DFT results

gaseous Hf(NHtBu)(OMe)3⁺, doublet, cation of: (tert-butylamido)trimethoxohafnium / ωB97X-D3(BJ) / hafnium–nitrogen distance: 2.261 angstrom / distance from central Hf to ligand O: 1.902 angstrom / smallest ∠(N–Hf–O): 102 ° / maximum N-Hf-O angle: 106 ° / narrowest O–Hf–O angle: 114 ° / max. bond angle O-Hf-O: 115 °
the first transition state in the aqueous cleavage of the Hf-N bond of HfF3-NHHf(OH)3 (a cluster model of the oxidised surface of a nitride of Hf) by HCl, 3 further explicit waters, etchant at 1 mol/L, its parts already together, a path on which the metal first binds the new group; at this point: Hf-Cl forms / B3LYP-D4/C-PCM / Hf–N_LG distance (LG: leaving group): 2.291 angstrom / abs(ν_imag): 49 cm-1 / length of the forming Hf–Cl bond: 3.595 angstrom / ∠(incoming group···central atom–leaving group): 91 °
reactant complex of the gas-phase silylation Hf(N(CH3)2)3Cp + SiH4 → Hf(N(CH3)2)2(SiH3)Cp + HN(CH3)2, 2S+1 = 1 / ωB97X-D3(BJ) / Hf-N internuclear distance for the bond broken in going from reactants to products: 2.07 angstrom / Mayer bond order for the hafnium–nitrogen bond that undergoes cleavage in the reaction: 1.01 / H-Si internuclear distance for the bond broken in going from reactants to products: 1.48 angstrom / Mayer bond order for the hydrogen–silicon bond that undergoes cleavage in the reaction: 0.94 / separation of the hafnium and silicon atoms between which the reaction forms a bond: 4.95 angstrom / Hf-Si Mayer bond order (bond formed by the reaction): 0.00
gas-phase protolysis Hf(N(CH3)2)4 + (CH3)3CNH2 → Hf((CH3)3CNH)(N(CH3)2)3 + HN(CH3)2 / ωB97X-D3(BJ) / new Hf–N bond length in the first product: 2.06 angstrom / Mayer bond index for the Hf-N bond formed in the first product: 1.06 / net atomic charge of Hf in the first product by Hirshfeld partitioning: 0.69 e / interatomic distance R(H-N) of the newly created bond in the second product: 1.01 angstrom / Mayer bond order of the new H-N bond in the second product: 0.98